First-principles data

- Pd2Ni3 (space group R-3m, rhombohedral), (10-11)-oriented surface, 9.0 Å thick: vdW-DF2 net spin moment 0.51 μB per atom
- RbSmC2O6 (space group C2/c): HISS net spin moment 0.50 μB per atom